Q: What does hybrid DFT (HSE06) give for the point defect C<sub>Se</sub> in ordered ZnSe<sub>0.25</sub>S<sub>0.75</sub> in P-43m, No. 215 (ordered phase of the alloy) (remark: a charge may not be stable; the host's gap may be too narrow)?
A: The (4+/3+) transition level above the valence band is 0.05 eV and the (4+/3+) transition level below the conduction band is 2.98 eV.

Task: estimate the optB88-vdW//rev-vdW-DF2 result for the reaction SiH2I2* → SiHI2* + H* on Si-terminated IrSi(011) (axes b < a < c) precovered with 4.4 PF3 per nm² (1.57 nm² surface supercell) (remark: not checked against measurements; an adsorbed state may be short-lived).
Answer: ΔE<sub>r</sub> (each adsorbed species calculated separately) 0.18 eV

Q: What does RPBE//rev-vdW-DF2 give for the reaction CCHCHCHCCHCHC* → CCHCHCCCHCHC* + H* on Pt(111)?
A: The forward activation barrier from the adsorbed reactant is 0.49 eV.

Q: What does DFT-PBEsol give for Pb-alloyed CaTiO<sub>3</sub> perovskite with 6 Pb on the Ca sublattice per 8 formula units (one quasi-random cell, stress-free, space group Pmm2, pseudocubic axes a ≤ b ≤ c, single domain at 0 K and fixed strain) (remark: the same calculation in r2SCAN+rVV10 missed its lab check; functionals give different forms of the perovskite cell; the cell is polar, so this may be a frozen ferroelectric's response; r2SCAN+rVV10 overestimates undoped CaTiO3's permittivity)?
A: The b-axis relative permittivity between −1 and +1 MV/cm is 50.0, the induced dielectric polarization P<sub>ind</sub> (E ∥ b, 1 MV/cm) is 4.34 μC/cm2 and the volumetric capacitive energy density at 1 MV cm⁻¹ along b is 2.16 J/cm³.

Q: What does r2SCAN on HSE06 geometries give for the Ga<sub>Al</sub>-C<sub>O</sub> associate in sapphire (alumina) (charge -1, spin 1/2, about C1 symmetry, nucleus: O with 4 Al at 1.86 to 1.94 Å, 2.87 Å from the atom with the most spin) (remark: in a test radical the isotropic part was over 25% off the all-electron value)?
A: The isotropic hyperfine interaction with the oxygen-17 nucleus is -9.72 MHz and the anisotropic part b of the ¹⁷O hyperfine interaction (A∥ = a<sub>iso</sub> + 2b) is -2.72 MHz.

Q: What does harmonic transition-state theory on RPBE//rev-vdW-DF2 give for the reaction TiCpCl3* → TiCl3* + (Cp)* on Al-terminated γ-TiAl(110) precovered with 7.3 Cl per nm² (1.37 nm² surface supercell) (remark: the surface itself rearranges; may include the slab's own magnetism; the layer rearranges into a lower form than its reference; the program warned about an electronic state; counts from the reactant's rearranged layer; the search may have missed a lower arrangement of the layer; may include a further rebuilding of the surface; the layer is metastable; a lower path may have been missed; only an estimate, as no saddle converged; may be too fast, as any rise to the separated fragments isn't counted; the reactant is unbound in this method, so this means little)?
A: The log10(k<sub>1</sub>/s⁻¹), forward step, T = 200 °C is -17.0, the log10(k<sub>1</sub>/s⁻¹), forward step, T = 300 °C is -11.7 and the log10(k<sub>1</sub>/s⁻¹), forward step, T = 400 °C is -8.1.

Task: estimate the DFT (r2SCAN) result for orthorhombic MgZnO<sub>2</sub> (Pmc2₁) doped with Hf at 3.12% of the Zn sites, i.e. 6.6×10²⁰ Hf per cm³ (ordered alloy, periodic array of neutral dopants, at the undoped r2SCAN lattice, site symmetry m) (remark: not checked against measurements).
Answer: mean Hf nearest-neighbour bond length 2.019 Å, min. NN distance of Hf 1.936 Å, max. Hf NN distance 2.087 Å, Hf off-centering distance 0.18 Å and avg. NN bond length of the replaced host atom (undoped) 1.982 Å

Task: estimate the hybrid DFT (HSE06) result for In on Hf's site next to Zr on Hf's site in monoclinic HfO2 in P21/c (charge 0, spin 1/2, about C1 symmetry, nucleus: In with 7 O at 2.09 to 2.49 Å, part of the defect, 2.49 Å from the atom with the most spin) (remark: the isotropic part lacks core polarization).
Answer: principal ¹¹⁵In hyperfine coupling constant of smallest magnitude -123 MHz, principal ¹¹⁵In hyperfine coupling constant of intermediate magnitude -130 MHz and A(¹¹⁵In) principal value (largest in magnitude) -132 MHz

Task: estimate the PBEsol on r2SCAN+rVV10 geometries result for an antipolar Pbca ZrO<sub>2</sub> (001) slab in vacuum (6 cation layers) (a × b × c = 10.1 × 5.3 × 5.1 Å for indexing, unterminated, 1 La_Zr and 1 H_i in a 53 Å² surface cell, dopants in the surface-most cation layer) (remark: the same calculation in r2SCAN+rVV10 missed its lab check; includes a lasting rearrangement of the host; includes a rearrangement of a face with the dopants in the middle).
Answer: segregation energy relative to the film center (negative if favorable) -2.254 eV per La

Q: What does G0W0@ωB97X-D3(BJ)//ωB97X-D3(BJ) give for gaseous NiS (name: nickel monosulfide) (remark: not checked against measurements)?
A: The binding energy of occupied level 7 counted down from the HOMO, degenerate levels counted once is 10.2 eV, the binding energy of occupied level 8 counted down from the HOMO, degenerate levels counted once is 11.1 eV, the binding energy of occupied level 9 counted down from the HOMO, degenerate levels counted once is 11.4 eV, the binding energy of occupied level 10 counted down from the HOMO, degenerate levels counted once is 11.8 eV, the binding energy of occupied level 11 counted down from the HOMO, degenerate levels counted once is 12.0 eV and the binding energy of occupied level 12 counted down from the HOMO, degenerate levels counted once is 19.6 eV.

Q: What does ωB97M-V/C-PCM//B3LYP-D4 give for the aqueous cleavage of the Ge-O bond of GeH(GeH3)2-OH (a cluster model of germanium) by water (3 further explicit waters, in pure water, associative path) (remark: this method missed its lab check; in ωB97M-V/SMD it lies below a neighboring minimum, so is no barrier from that side)?
A: The ΔG‡(TS1) relative to separated reactants (Ge–O formation + 2 H transfers, 25 °C) is 103.0 kJ mol⁻¹ and the Gibbs free energy of TS2 (Ge–O bond cleavage with 2 H transfers) relative to the separated reactants at 25 °C is 103.4 kJ mol⁻¹.

Q: What does r2SCAN+rVV10 on r2SCAN geometries give for the recoil ejection of SiBr from the surface of H-terminated Si(111) (initially one H per surface Si) with 0.9 H atoms per nm² replaced by Br (SiBr with 3 Si-Si bonds to the surface given a translational kick straight out along the normal, its Si starting 2.26 Å under the highest atom, in a 1.15 nm² cell at 0 K) (remark: the same calculation in r2SCAN missed its lab check on differences between elements' cohesive energies)?
A: The energy to remove a neutral SiBr fragment to infinity without any relaxation is 6.57 eV.

Q: What does DFT-PBEsol give for an isolated Au adatom on W(110) under 3% biaxial compressive strain (remark: the same calculation in r2SCAN+rVV10 missed its lab check on metal adatoms)?
A: The adsorption energy relative to the free atom (negative = bound) is -4.036 eV.

Task: estimate the DD-RSH-CAM result for the point defect Sc<sub>Ge</sub> in ordered GeSe<sub>0.25</sub>S<sub>0.75</sub> in P-1, No. 2 (chemically ordered alloy, 2i site, 3 S neighbors, mean bond length 2.44 Å).
Answer: shortest Sc–S bond length, q = +1 2.50 Å, Sc displacement from the ideal lattice site, charge state +1 0.38 Å, shortest Sc–S bond length, q = 0 2.52 Å and Sc displacement from the ideal lattice site, charge state 0 0.47 Å

Q: What does DFT (r2SCAN) give for Cl substituting for Cu at the Σ5 (210)[001] symmetric tilt grain boundary in fcc Cu (one Cl atom per 0.14 nm² of boundary, pulled along its normal at 0 K with the lateral lattice held, 30-site bicrystal 3.6 Å across at its narrowest with boundaries 12 Å apart, strain counted from the clean bicrystal's length, tension positive) (remark: not fully relaxed)?
A: The normal stress under 25.5% tensile strain is 5.8 GPa and the normal stress under 27% tensile strain is 6.0 GPa.

Q: What does hybrid DFT (HSE06) give for the v<sub>Mg</sub>-Ti<sub>Mg</sub> associate in magnesium oxide in Fm-3m, No. 225 (charge +2, spin 1, about C2v symmetry, nucleus: O with 6 Mg at 2.08 to 2.14 Å, 2.94 Å from the atom with the most spin, mean of 2 alike) (remark: HSE06, which gave the structure, may spread the hole too far)?
A: The isotropic hyperfine interaction with the oxygen-17 nucleus is -1.07 MHz, the anisotropic part b of the ¹⁷O hyperfine interaction (A∥ = a<sub>iso</sub> + 2b) is -2.72 MHz, the nuclear quadrupole coupling constant of ¹⁷O is -0.78 MHz, the EFG asymmetry parameter η is 0.51, the spin-up minus spin-down electron count in the atom's Voronoi cell is 0.030 electrons and the PAW-sphere s spin population of the atom is 0.001 electrons.

Q: What does HSE06-D3(BJ)//r2SCAN+rVV10 give for the reaction La* + DME(g) → La(DME)* (DME = 1,2-dimethoxyethane) at a top La atom (originally bonded to 8 Cl) on LaCl<sub>3</sub> (10-10) surface (surface unit cell of 1.96 nm²) (remark: not checked against measurements)?
A: The reaction energy of the ligand uptake step is -1.27 eV.

Q: What does optB86b-vdW give for SnSSe on ZrS<sub>2</sub> with the S plane at the interface (S-Sn-Se upward), midway between AbC AcB and AbC BaC stacking (stacking sequence read from the bottom up, capital letters denote anions, lattice-matched by strain) (remark: not checked against measurements)?
A: The potential step ΔV (upper minus lower vacuum) is 340.6 mV.

Q: What does optB88-vdW//rev-vdW-DF2 give for the reaction AlH3(N(CH3)3)* → AlH2(N(CH3)3)* + H* on Al-terminated Al3Ta(110) precovered with 8.6 CH3O per nm² (1.4 nm² surface supercell) (remark: the same calculation in rev-vdW-DF2 missed its lab check on clean surfaces' barriers; the layer has a lower arrangement that the search missed; the surface itself rearranges; the layer rearranges into a higher form than its reference, and a lower one may exist; any barrier to entering the layer is left out; only an estimate, as no saddle converged)?
A: The transition-state energy relative to the gas-phase reactant is -0.07 eV.

Q: What does DFT (r2SCAN) give for a free-standing 0.65 nm thick (111) film of hafnium nitride in Fm-3m, No. 225 (5 atomic layers, Hf-terminated on both sides, T = 300 K, transport along [1-21]) (remark: not checked against measurements; magnetic here, unlike the bulk, perhaps spuriously)?
A: The ballistic electrical conductance per unit width with a rigid -0.2 eV shift of the Fermi level is 7.34 G₀/nm, the ballistic electrical conductance per unit width with a rigid -0.1 eV shift of the Fermi level is 6.12 G₀/nm, the ballistic electrical conductance per unit width with a rigid +0.1 eV shift of the Fermi level is 3.61 G₀/nm and the ballistic electrical conductance per unit width with a rigid +0.2 eV shift of the Fermi level is 3.31 G₀/nm.

Task: estimate the hybrid DFT (HSE06) result for Ga on Hf's site next to a vacancy of O in HfZrO4 in Pc (polar orthorhombic phase, Hf and Zr in alternate (001) planes, charge -2, spin 1/2, on the O site with 2 Hf and 1 Zr at a mean 2.11 Å, about C1 symmetry, nucleus: Ga with 2 O at 1.97 to 2.04 Å, part of the defect, 3.05 Å from the atom with the most spin) (remark: the isotropic part lacks core polarization).
Answer: smallest-magnitude principal value of the ⁶⁹Ga hyperfine tensor 612 MHz, intermediate-magnitude principal value of the ⁶⁹Ga hyperfine tensor 616 MHz and ⁶⁹Ga A-tensor eigenvalue of largest magnitude 778 MHz

Task: estimate the optB88-vdW//rev-vdW-DF2 result for Si/Ti-terminated Ti<sub>5</sub>Si<sub>3</sub>(0001) bearing a Cp adlayer (1.44 nm² surface supercell) (remark: not checked against measurements; the surface itself rearranges; a forced packing, past saturation).
Answer: average formation energy per adsorbate with respect to CH<sub>4</sub> and H<sub>2</sub> gases, 4.9 adsorbates/nm² 5.30 eV

Task: estimate the LAK on r2SCAN geometries result for an O atom (bonded to 2 In, 1 Ga and 1 Zn; 3.50 Å from the defect) at interstitial H (charge -1; as H on metal; nearest metals In at 1.8 Å, In at 2.1 Å, In at 2.8 Å, Ga at 3.1 Å and In at 3.2 Å) in amorphous In-Ga-Zn oxide (In:Ga:Zn = 2:1:1) (remark: such values missed their lab check; a learned potential made the glass; usually not the lowest form at this charge).
Answer: ¹⁷O quadrupolar coupling constant C_Q 1.60 MHz

Q: What does RPBE//rev-vdW-DF2 give for the surface step H<sub>2</sub>* → 2 H* over Al-terminated Al<sub>3</sub>Ti(110) carrying 17.1 Al per nm² (1.4 nm² surface supercell) (remark: DFT didn't follow the whole path)?
A: The forward activation barrier from the adsorbed reactant is 1.16 eV, the reverse activation barrier from the separately adsorbed products is 0.84 eV and the transition-state energy relative to the gas-phase reactant is 1.17 eV.

Task: estimate the hybrid DFT (HSE06) result for interstitial O near the interface of amorphous HfO2 on amorphous In2O3 (2.4 Å into the amorphous HfO2 from interface 1, bonded to 1 Hf + 2 O at charge +2, bonded to 2 Hf + 2 In at charge -2) (remark: one site in one model; the glass itself may hold the carrier; the defect moves or rebonds away from this site; its depth differs with its charge; this method missed its lab check; includes rebonding).
Answer: ΔQ = (Σ m<sub>i</sub> ΔR_i²)^½ between charge states +2 and +1 23.0 amu^½ Å

Task: estimate the ωB97M-V/SMD//B3LYP-D4 result for the aqueous cleavage of the Si-Si bond of SiHF-Si on an edge of a ten-atom cage cut from silicon and capped with H, as on a (100) face (a cluster model of silicon) by water (helped by NH3) (3 further explicit waters, etchant at 1 mol/L, associative path) (remark: this method missed its lab check; no saddle was found, so a constrained structure stands in for it).
Answer: Gibbs free energy of TS2 (Si–Si bond cleavage) relative to the separated reactants at 25 °C 25.1 kJ mol⁻¹

Q: What does RPBE//rev-vdW-DF2 give for the Co(CH<sub>2</sub>CHCH<sub>2</sub>)(CO)<sub>3</sub>* → Co(CH<sub>2</sub>CHCH<sub>2</sub>)(CO)<sub>2</sub>* + CO* step on a mixed Co/Si-terminated CoSi(100) slab carrying 6.4 co-adsorbed Cl per nm² (1.56 nm² surface supercell) (remark: the surface itself rearranges; the layer rearranges into a higher form than its reference, and a lower one may exist; the barrier may be too high, as the path starts above the reactants' lowest state; the saddle has no imaginary mode on a rigid slab; the reactant is unbound in this method, so this means little)?
A: The forward activation barrier from the adsorbed reactant is 0.87 eV.

Q: What does DFT (r2SCAN) give for amorphous Ni<sub>55</sub>W<sub>45</sub> with one added Zr atom (starting positions at the largest voids, after relaxation, mean over sites) (remark: not checked against measurements; a learned potential made the glass)?
A: The solution energy relative to bulk Zr is -0.19 eV.

Task: estimate the ωB97M-V//r2SCAN+rVV10 result for the reaction Ga(NH3)* + 3 F* → GaF3(NH3)(g) at the added Ga atom (originally bonded to 6 F) on (01-12) surface of GaF<sub>3</sub> with one extra GaF<sub>3</sub> unit (surface unit cell of 2.01 nm²) (remark: not checked against measurements).
Answer: etch product desorption energy 2.88 eV

Q: What does ωB97M-V//r2SCAN+rVV10 give for the etch reaction AlF3(s) + Hdmae(g) → AlF2(dmae)(g) + HF(g) (dmae = 2-dimethylaminoethoxide) of bulk AlF3 in R-3c (remark: only r2SCAN+rVV10 has a lab check's verdict)?
A: The ΔE<sub>rxn</sub> per atom removed (overall reaction) is 2.36 eV.

Q: What does rev-vdW-DF2 give for an ordered monolayer of the amine C18H39N (R-NH2 → RNH2*, R = octadecyl) on bare RuO2(110) (2.55 molecules per nm², 1 per cell) (remark: this kind of calculation missed its lab check; r2SCAN+rVV10's magnetism here may be an artefact; such tilts were far too large; without spin, though the layer may be magnetic)?
A: The chain tilt angle from the surface normal is 64 °.

Task: estimate the optB88-vdW//rev-vdW-DF2 result for the reaction CH2C(C)CH* → CH2CC* + CH* on Al-terminated RuAl(100) precovered with 1.9 tmm per nm² (1.07 nm² cell, tmm: trimethylenemethane) (remark: not checked against measurements).
Answer: ΔE<sub>r</sub> (each adsorbed species calculated separately) 0.23 eV